vdW-DF2 gives ZnEt2 adsorbed on bare cubic TaN(100), distorted (molecular adsorption, coverage 0.65 nm⁻²) (remark: the thin slab distorts; the surface is metastable, as it has a lower form) a d_min(Zn_ads-Ta_surf) of 3.24 Å.